Calculated properties

NOBrF$_{4}$ in I4cm (at 1 GPa) was studied in r²SCAN+D3(BJ), where its mean electron effective mass equals 2.29 electron masses.
Be$_{2}$Cd$_{3}$SSe$_{4}$ in I$\bar{4}$m2 (+3% biaxial strain in the (001) plane) was studied in mBJ, where its mean electron effective mass equals 0.22 electron masses.
La$_{2}$BiAsO$_{4}$Te$_{2}$ in Amm2 was studied in DFT (PBEsol) (remark: doubtful: the gap is so narrow that the bands may be inverted), where its mean electron effective mass equals 0.14 electron masses.
HgMg3Se3Te in P3m1 was studied in DFT (PBEsol), where its mean electron effective mass equals 0.10 electron masses.
Sn4Hg2S3Te3 in Pm (at 3 GPa) was studied in r2SCAN meta-GGA, where its mean electron effective mass equals 0.18 electron masses.
Within vdW-DF3-opt1, spinel ZnGa$_{2}$O$_{4}$ (+1.6% uniaxial strain along [001]) is found to have a mean electron effective mass of 0.23 electron masses.
Within DFT (PBEsol), lithium lanthanum iron oxide (LiLa$_{2}$FeO$_{6}$) in R$\bar{3}$ (+1.5% uniaxial strain along [0001], other dimensions held) (remark: not the ground state) is found to have a mean electron effective mass of 1.13 electron masses.
Within DFT (PBEsol), gold indium sulfide (AuInS$_{2}$) in Pna2$_{1}$ is found to have a mean electron effective mass of 0.38 electron masses.
Tl$_{2}$AuI$_{3}$Br$_{2}$ in P$\bar{1}$ was studied in DFT (PBEsol) (remark: doubtful: the gap is so narrow that the bands may be inverted), where its mean electron effective mass equals 0.10 electron masses.
Within DFT (PBEsol), Cd2Zn4S2TeSe3 in Cm (-2% uniaxial strain along [001]) is found to have a mean electron effective mass of 0.09 electron masses.
Within rSCAN, Rb$_{2}$SBr$_{4}$ in I4/mmm (+3% shear strain between [100] and [001]) is found to have a mean electron effective mass of 0.75 electron masses.
cubic NaAg₂AlCl₆ in No. 225 was studied in DFT (PBEsol), where its mean electron effective mass equals 0.35 electron masses.